Computed values

When ordered Ga0.75Al0.25Sb0.25P0.75 in No. 6 is calculated with DFT-r2SCAN, the mean distance between the phosphorus site and the 4 closest atoms is 2.395 Å.
When OsRuP4 in No. 10 is calculated with DFT-r2SCAN, the mean distance between the phosphorus site and the 4 closest atoms is 2.337 Å.